Computed values

Compound; System; Theory; Remark; Energy of the +1/0 transition level relative to the valence-band edge of In0.5Ga0.5As [eV]
normal As–As bond in the vicinity of the In0.5Ga0.5As(001)/Al2O3 interface (In0.5Ga0.5As with As termination); 1.2 Å into the In0.5Ga0.5As from interface 1, the upper As-terminated (001) face of In0.5Ga0.5As against Al2O3; r²SCAN; "one site in one model; one charge is only metastable; the same calculation in HSE06 missed its lab check"; -0.34